Simulation summary

r2SCAN meta-GGA gives BaSc$_{2}$O(BO$_{3}$)$_{2}$ (R32) an electronic contribution to the dielectric constant of 2.64, an ionic dielectric constant of 3.76, an optical index n of 1.62, a birefringence magnitude of 0.007, a sub-gap reflectivity R of 0.057 and an electronic polarizability α$_{e}$ of 17.9 Å³ per formula unit.

HSE06 hybrid DFT predicts that BiRuO4 (Pc) has an electronic contribution to the dielectric constant of 11.6, an optical index n of 3.41, a birefringence magnitude of 0.670, a sub-gap reflectivity R of 0.298 and an electronic polarizability α$_{e}$ of 14.1 Å³ per formula unit.

r2SCAN meta-GGA predicts that Cu$_{2}$MgSiSe$_{4}$ (I$\bar{4}$2m) has an electronic contribution to the dielectric constant of 7.19, an ionic dielectric constant of 2.05, an optical index n of 2.68, a birefringence magnitude of 0.135, a sub-gap reflectivity R of 0.209 and an electronic polarizability α$_{e}$ of 28.2 Å³ per formula unit.

r2SCAN meta-GGA gives monazite-type LaAsO4 (P21/c) an electronic contribution to the dielectric constant of 3.58, an ionic dielectric constant of 9.67, an optical index n of 1.89, a birefringence magnitude of 0.056, a sub-gap reflectivity R of 0.095 and an electronic polarizability α$_{e}$ of 9.21 Å³ per formula unit.

HSE06 hybrid DFT gives NaMnGe2O6 (C2/c) an electronic contribution to the dielectric constant of 3.54, an optical index n of 1.88, a birefringence magnitude of 0.132, a sub-gap reflectivity R of 0.093 and an electronic polarizability α$_{e}$ of 12.7 Å³ per formula unit.

r²SCAN+U and HSE06 predicts that BaEr$_{2}$NiO$_{5}$ (Immm) has an electronic contribution to the dielectric constant of 4.12, an ionic dielectric constant of 16.3, an optical index n of 2.03, a birefringence magnitude of 0.031, a sub-gap reflectivity R of 0.115 and an electronic polarizability α$_{e}$ of 14.6 Å³ per formula unit.

HSE06 hybrid DFT gives BiInSe2 (R3m) an electronic contribution to the dielectric constant of 18.0, an optical index n of 4.24, a birefringence magnitude of 0.192, a sub-gap reflectivity R of 0.382 and an electronic polarizability α$_{e}$ of 23.7 Å³ per formula unit.

r2SCAN meta-GGA predicts that GeRuSe (Pmn2$_{1}$) has an electronic contribution to the dielectric constant of 19.3, an ionic dielectric constant of 11.3, an optical index n of 4.40, a birefringence magnitude of 0.642, a sub-gap reflectivity R of 0.396 and an electronic polarizability α$_{e}$ of 10.7 Å³ per formula unit.

r²SCAN+U and HSE06 gives Na$_{2}$NiInF$_{7}$ (Pnma) an electronic contribution to the dielectric constant of 2.09, an ionic dielectric constant of 4.72, an optical index n of 1.45, a birefringence magnitude of 0.014, a sub-gap reflectivity R of 0.033 and an electronic polarizability α$_{e}$ of 8.89 Å³ per formula unit.

HSE06 hybrid DFT predicts that Ba$_{3}$Ho$_{2}$Cu$_{2}$PtO$_{10}$ (C2/m) has an electronic contribution to the dielectric constant of 4.35, an optical index n of 2.09, a birefringence magnitude of 0.158, a sub-gap reflectivity R of 0.124 and an electronic polarizability α$_{e}$ of 32.3 Å³ per formula unit.

r²SCAN and r²SCAN+rVV10 predicts that HgC$_{4}$N$_{3}$H$_{5}$Cl$_{2}$ (P2$_{1}$/m) has an electronic contribution to the dielectric constant of 3.36, an ionic dielectric constant of 3.65, an optical index n of 1.83, a birefringence magnitude of 0.155, a sub-gap reflectivity R of 0.086 and an electronic polarizability α$_{e}$ of 19.0 Å³ per formula unit.

r2SCAN meta-GGA gives hafnium titanate (HfTiO$_{4}$) (I4$_{1}$md) an electronic contribution to the dielectric constant of 5.57, an optical index n of 2.36, a birefringence magnitude of 0.157, a sub-gap reflectivity R of 0.164, an electronic polarizability α$_{e}$ of 9.93 Å³ per formula unit and a highest infrared-active longitudinal optical mode frequency of 759 cm-1. When HfTiO4 (orthorhombic, Pbcn) is measured, the refractive index is 2.2 (film, at 550 nm, annealed, XPS Hf:Ti 0.38:0.62).

r²SCAN and r²SCAN+rVV10 gives Ba$_{4}$In$_{2}$Te$_{2}$S$_{5}$ (P4/mbm) an electronic contribution to the dielectric constant of 5.83, an ionic dielectric constant of 7.56, an optical index n of 2.41, a birefringence magnitude of 0.112, a sub-gap reflectivity R of 0.172 and an electronic polarizability α$_{e}$ of 57.0 Å³ per formula unit.

r²SCAN+U and HSE06 gives MnTi(SO$_{4}$)$_{3}$ (R3c) an electronic contribution to the dielectric constant of 2.94, an ionic dielectric constant of 9.42, an optical index n of 1.71, a birefringence magnitude of 0.032, a sub-gap reflectivity R of 0.069 and an electronic polarizability α$_{e}$ of 22.1 Å³ per formula unit.

r2SCAN meta-GGA predicts that Ga$_{2}$MoO$_{6}$ (P4$_{2}$/mnm) has an electronic contribution to the dielectric constant of 5.99, an ionic dielectric constant of 42.5, an optical index n of 2.45, a birefringence magnitude of 0.161, a sub-gap reflectivity R of 0.176 and an electronic polarizability α$_{e}$ of 13.8 Å³ per formula unit.

HSE06 hybrid DFT gives Ba3CaRhO6 (R-3c) an electronic contribution to the dielectric constant of 4.49, an optical index n of 2.12, a birefringence magnitude of 0.030, a sub-gap reflectivity R of 0.129 and an electronic polarizability α$_{e}$ of 22.7 Å³ per formula unit.